First-principles data

crystal; space group; system; theory; remark; result
t-Hf0.5Zr0.5O2:Sr (P42/nmc) with 3.12% Sr on the cation sublattice and 1.56% charge-compensating V_O on the O sublattice; -; in-plane cell vectors of the polar phase's (001) plane scaled by -2% biaxial strain, own orientation of lowest energy, one special quasi-random Zr16Hf15SrO63 cell; DFT (LDA); the same calculation in r2SCAN+rVV10 missed its lab check; energy difference from the polar Pca2_1 film, E − E_film(Pca2_1) 19.2 meV per formula unit
the reaction Cu(hfac)(cod)* + O* → Cu(cyclo[CH2CH2CHCHCH2CHCHCH])(hfac)* + OH* on Cu(111); -; cod: 1,5-cyclooctadiene, hfac: hexafluoroacetylacetonate; harmonic transition-state theory on rev-vdW-DF2; "this method missed its lab check on barriers; a lower minimum lies just before the saddle"; "log10 of the forward rate constant in site⁻¹ s⁻¹ at 200 °C and unit coverages 8.3; log10 of the forward rate constant in site⁻¹ s⁻¹ at 300 °C and unit coverages 9.1; log10 of the forward rate constant in site⁻¹ s⁻¹ at 400 °C and unit coverages 9.7"
amorphous In-Ga-Zn-O (In:Ga:Zn = 2:3:1); -; O atom (bonded to 1 In and 2 Ga at 1.83 to 2.12 Å), pristine, quenched model 3; LAK on r²SCAN geometries; "such values missed their lab check; a learned potential made the glass"; nuclear quadrupole coupling constant C_Q of ¹⁷O 5.29 MHz
cuprite Cu2O; -; interstitial palladium (Pd_i) diffusion, path: the lowest for long-range travel, charge 0; DFT (r2SCAN); "a rival form or path lies close; not checked against measurements"; "lowest eigenvalue of the saddle-point elastic dipole tensor relative to the orientation-averaged ground state (positive for lattice expansion) -3.5 eV; intermediate principal component of the activation elastic dipole, saddle point minus orientation-averaged ground state (positive if it expands the crystal) -2.8 eV; maximum eigenvalue of the elastic dipole difference P_saddle − ⟨P_gs⟩, with ⟨ ⟩ the average over orientations (positive = expansive) 4.2 eV"
wurtzite GaN; P63mc; interstitial Fe, net spin 5 μB at charge +3 and 4 μB at charge +2; hybrid DFT (HSE06); such energies were too low in their lab check; "classical (Franck-Condon) emission energy for radiative electron capture at charge +3 2.54 eV; vertical absorption energy for exciting a valence band electron to the defect at charge +3 0.68 eV"
F–Si(100)(2×1) with one Si–F bond per dimer atom; -; "C atom (in C5H2F6O2; bonded to O and 2 C) of reacted hexafluoroacetylacetone (enol) (inserted into a surface Si-Si bond), adsorption density 0.85 nm⁻²"; PBEsol ΔSCF on r²SCAN+rVV10 geometries; "not checked against measurements; other products may be lower"; C 1s binding energy shift relative to C bonded to O and 2 C in gas-phase Hhfac (heavy-atom neighbors at 1.23, 1.43 and 1.54 Å) -1.91 eV
MoS2; -; struck Mo lattice atom, 2H phase, CN = 6 (S), 150-atom supercell, T = 0 K, r2SCAN+rVV10 lattice parameters, v₀ ∥ [-1 0.73 0.27 -0.02], 55° from a bond axis, miss distance 0.8 Å to the Mo atom 3.1 Å ahead, single MD trajectory, 42.8 eV PKA; RPBE on r²SCAN geometries; "not checked against measurements; run without spin, though a magnetic state lies lower"; total formation energy of the relaxed residual defects 8.94 eV
amorphous GaZnO_x (Ga/Zn = 5/1); -; "O atom (bonded to 2 Ga and 1 Zn; 2.66 Å from the defect) at an O vacancy (charge 0; the missing O was bonded to 2 Ga and 1 Zn; nearest metals Ga at 1.2 Å, Ga at 1.6 Å, Zn at 2.5 Å, Ga at 3.1 Å and Ga at 3.3 Å)"; HSE06 on r²SCAN geometries; "such values missed their lab check; a learned potential made the glass"; nuclear quadrupole coupling constant C_Q of ¹⁷O -2.92 MHz
hydroxylated β-Ga2O3(010) (5.8 terminal OH/nm², 5.8 bridging OH/nm²); -; "surface O atom (bonded to H and Ga, and to Ga of the adsorbate; 0.3 Å below the adsorbate-free surface's top heavy atom) beside the adsorbed product of the step O-GaMe2* + H2O → O-GaMe(OH)* + CH4 (earlier: GaMe3 binds at O-H and loses Me as CH4), adsorption density 0.73 nm⁻²"; r²SCAN+rVV10; the product may have lower forms; "d_O-H 0.96 angstrom; d_O-Ga 1.96 angstrom; length of the O-Ga bond to the adsorbed species 1.96 angstrom"
amorphous In-Ga-Zn-O (In:Ga:Zn = 2:1:2); -; "O atom (bonded to 2 In and 1 Zn; 3.86 Å from the defect) at an O vacancy (charge +2; the missing O was bonded to 2 In and 1 Ga; nearest metals Ga at 2.0 Å, In at 2.2 Å, In at 2.5 Å, Ga at 3.3 Å and Zn at 3.6 Å)"; DFT (r2SCAN); "not checked against measurements; a learned potential made the glass; includes a lasting rearrangement of the glass; without the cell's charged background, about 0.2 eV higher per unit of positive charge; with the core hole its sign may differ"; "initial-state O 1s core-level shift (CLS) from the mean O binding energy in the defect-free film 0.08 eV; initial-state O 1s core-level shift (CLS) from the same atom's binding energy in the pristine structure -0.21 eV"
aqueous cleavage of the Si-O bond of Si-OH at a corner of the cube Si8O12, whose other corners bear H (a cluster model of SiO2) by water; -; in neat water with 3 additional explicit waters, associative route; r²SCAN-D4/SMD//B3LYP-D4; this method missed its lab check; "Gibbs free energy barrier at 25 °C (largest rise from the reactants or any preceding minimum) 82.6 kJ/mol; log₁₀(k_TST/s⁻¹) per bond (pure H₂O, 25 °C) -1.7"
GaSb; No. 216; constant hydrostatic P = −2 GPa, tension ∥ [100], other σ_ij relaxed, σ and ε referenced to the state under P alone; DFT (r2SCAN); -; "dilatation at 30% applied strain in tension 19.3 %; dilatation at 32.5% applied strain in tension 20.3 %; dilatation at 35% applied strain in tension 19.8 %"